DFT (r2SCAN) gives Na2SrSe2 in P-3m1 a bulk modulus of 34 GPa.
vdW-DF-cx predicts that Bi₂CF₂ in P3̄m1 has a bulk modulus of 75 GPa.
PET-MAD-S 1.6 (machine-learned potential) predicts that Ta3Y2S6 in R32 has a bulk modulus of 112 GPa.
PET-OMat-S (machine-learned potential) gives CuRuTa2 in P4/mmm a bulk modulus of 216 GPa.